Simulation summary

## isolated Nb(ads) at step B (triangular microfacet) of Cu(111)
r2SCAN+rVV10 results
remark: this method missed its lab check on metal adatoms; functionals disagree on its spin; one such structure, met by chance
free-atom-referenced adsorption energy once the atom has entered or restructured the surface: -4.907 eV